First-principles data

Q: What does GGA-PBEsol give for BeZnTe$_2$ [P$\bar{4}$m2, #115] (uniaxially strained by +0.75% along [001])?
A: The atomic volume is 25 Å^3/atom.

Q: What does AM05 give for Cu$_3$AuSn$_2$ [P$\bar{3}$m1, #164]?
A: The electronic density of states near the Fermi level (within about 0.2 eV) is 0.346 states/eV per atom.